First-principles data

[r²SCAN+D3(BJ)-ATM] Sc4CdZnO8 [F-43m], neutral hydrogen in an interstitial position, 28-atom supercell: calculated maximum bandgap in the neighbourhood of the Fermi energy = 3.537 eV, calculated energy separation between the highest filled and lowest empty states = 0.000 eV
[HSE12] SnGe4Se2Te3 [R3m]: electron effective mass = 0.21 m_0
[r²SCAN+D3(BJ)] Hf2Ti2SSe7 [P3m1]: unit-cell parameter a = 3.639 Å, lattice parameter c = 24.28 Å
[DD-r²SCANH] Cs2SeCl6 [Fm-3m], neutral Se interstitial, 36-atom cell: maximum local spin moment = 0.309 μ_B
[DFT (r2SCAN)] CsKOs2F12 [R-3m]: photon energy at which the absorption coefficient reaches 10 μm⁻¹ = 4.673 eV, power reflection coefficient at 589 nm = 6.422 %, n at 589 nm = 1.679, k (589 nm) = 0.000, k (193 nm) = 0.071
[DFT (r2SCAN)] NiAu4 [I4/m], (110) surface, 4.5 Å film: mean NN distance = 2.644 Å, slab thickness between the outermost nuclei = 3.156 Å, min. internuclear distance = 2.601 Å
[rMS-RPBEl] HfSn2SiO8 [Immm], (001) surface, 10.0 Å film: calculated bandgap energy = 1.85 eV
[DFT (LDA)] ordered Sn0.125Ge0.625Si0.25 [Pmm2], neutral tin vacancy, 32-atom supercell: calculated energy separation between the highest filled and lowest empty states = 0.000 eV